DFT results

ωB97M-V/SMD//B3LYP-D4 gives Sn-N scission by HF at an oxidized Sn nitride surface (aqueous, cluster model SnF<sub>3</sub>-NHSn(OH)<sub>3</sub>) (3 further explicit waters, etchant at 1 mol/L, a path on which the metal first binds the new group) (remark: this method missed its lab check; no saddle was found, so a constrained structure stands in for it; includes the metal's uptake of water; the metal may hold too few waters; forms with a further bridge, which can be much lower, were left out) an electronic energy of the second transition state relative to the separated reactants (Sn-N breaks) of -174.8 kJ/mol.
ωB97M-V/SMD//B3LYP-D4 predicts that aqueous Y-O scission with H<sub>3</sub>PO<sub>4</sub> as the etching species (YCl<sub>2</sub>(H<sub>2</sub>O)-OY(OH)<sub>2</sub>(H<sub>2</sub>O) cluster for Y<sub>2</sub>O<sub>3</sub>) (3 further explicit waters, etchant at 1 mol/L, a path on which the metal first binds the new group) (remark: this method missed its lab check; includes the metal's uptake of water; the metal may hold too few waters; forms with a further bridge, which can be much lower, were left out) has an electronic energy of the second transition state relative to the separated reactants (Y-O forms) of -254.6 kJ/mol, an electronic energy of the second intermediate relative to the separated reactants (with the bond whole and a new group other than water on the metal) of -277.9 kJ/mol and an electronic energy of the third transition state relative to the separated reactants (H transfer) of -232.6 kJ/mol.
ωB97M-V/SMD//B3LYP-D4 gives nucleophilic cleavage of the Ge–O bond in GeH<sub>3</sub>-OH by aqueous F⁻ (3 further explicit waters, etchant at 1 mol/L, associative path) (remark: this method missed its lab check; no saddle was found, so a constrained structure stands in for it; a structure keeps a stray imaginary mode) an electronic energy of the second transition state relative to the separated reactants (Ge-O breaks and H transfer) of 37.1 kJ/mol.
ωB97M-V/SMD//B3LYP-D4 predicts that the aqueous oxidation of the Ge-Ge bond of GeH(OH)2-GeH3 (a cluster model of germanium) by H2O2 with HCl (3 further explicit waters, etchant at 1 mol/L, its parts already together, multistep oxidation) (remark: this method missed its lab check; probably too high, as this functional overestimates saddles with a long O-O bond) has an electronic energy of the second transition state relative to the separated reactants (Ge-O forms, Ge-Ge breaks, O-O breaks and H transfer) of 86.5 kJ/mol.
ωB97M-V/SMD//B3LYP-D4 gives the cleavage of the Y–O bond by aqueous F⁻ in the Y(OH)<sub>2</sub>(H<sub>2</sub>O)-OY(OH)<sub>2</sub>(H<sub>2</sub>O) cluster model of Y<sub>2</sub>O<sub>3</sub> (3 further explicit waters, etchant at 1 mol/L, a path on which the metal first binds the new group) (remark: this method missed its lab check; includes the metal's uptake of water; the metal may hold too few waters; forms with a further bridge, which can be much lower, were left out) an electronic energy of the second transition state relative to the separated reactants (Y-O breaks and H transfer) of -117.4 kJ/mol.
ωB97M-V/SMD//B3LYP-D4 gives H<sub>3</sub>O⁺-assisted cleavage of the Si–O bond by HF in water for the Si(GeH<sub>3</sub>)<sub>3</sub>-OH cluster model of SiGe (3 further explicit waters, etchant at 1 mol/L, its parts already together, associative path) (remark: this method missed its lab check; no saddle was found, so a constrained structure stands in for it) an electronic energy of the second transition state relative to the separated reactants (Si-O breaks) of -18.9 kJ/mol.
ωB97M-V/SMD//B3LYP-D4 gives the aqueous cleavage of the Si-Br bond of Si(SiH3)3-Br (a cluster model of silicon after a halogen's etch) by water (1 further explicit water, in pure water, associative path) (remark: this method missed its lab check; no saddle was found, so a constrained structure stands in for it) an electronic energy of the second transition state relative to the separated reactants (Si-Br breaks and H transfer) of 21.5 kJ/mol.
ωB97M-V/SMD//B3LYP-D4 predicts that Si–Si bond breaking in SiH<sub>3</sub>–SiH<sub>3</sub> by the F⁻ ion in aqueous medium, a molecular cluster model of silicon (2 further explicit waters, etchant at 1 mol/L, associative path) (remark: this method missed its lab check; no saddle was found, so a constrained structure stands in for it) has an electronic energy of the second transition state relative to the separated reactants (Si-Si breaks) of 24.8 kJ/mol and an electronic energy of the third transition state relative to the separated reactants (Si-O forms) of 31.3 kJ/mol.
ωB97M-V/SMD//B3LYP-D4 gives the aqueous cleavage of the Hf-O bond of Hf(OH)3-OAl(OH)2(H2O) (a cluster model of doped or mixed HfO2) by F⁻ (3 further explicit waters, etchant at 1 mol/L, a path on which the metal first binds the new group) (remark: this method missed its lab check; includes the metal's uptake of water; the metal may hold too few waters; forms with a further bridge, which can be much lower, were left out) an electronic energy of the second transition state relative to the separated reactants (Hf-O breaks) of -150.4 kJ/mol.